| Crystal | Symmetry | System | Functional | Remark | Hole effective mass (harmonic mean over directions) [mₑ] |
|---|---|---|---|---|---|
| ordered Ge0.5Sn0.5S0.5Se0.5 | R3m | - | TASK | doubtful: the gap is so narrow that the bands may be inverted | 0.080 |
| ordered GeSe0.5Te0.5 | P3m1 | uniaxial [11-20] strain of +1.5% | PBEsol | doubtful: the gap is so narrow that the bands may be inverted | 0.108 |